When Mo7Se8 [P-1, no. 2] is calculated with r2SCAN (remark: the magnetic order is undecided), the maximum local moment m_max is 1.80 μ_B, the μ_0M is 0.08 T, the abs((N_↑ − N_↓)/(N_↑ + N_↓)) at E_F is 32 % and the energy of the lowest non-ferromagnetic order relative to the ferromagnetic state is 0.0 meV per magnetic atom.